With DFT-r2SCAN, we obtain for a Ga atom (bonded to 5 O; 4.00 Å from the defect) at interstitial H (charge -1; as a hydroxyl; nearest metals Ga at 2.4 Å, Ga at 2.4 Å, In at 2.6 Å, In at 2.7 Å and In at 2.9 Å) in amorphous InGaZnO4 quenched at 3 K/ps (remark: such values missed their lab check; a learned potential made the glass; metals trap two of the electrons, and in HSE06 such forms are almost never as stable as charge +1) a C_Q(⁷¹Ga) of -19.2 MHz and a quadrupolar asymmetry of 0.52.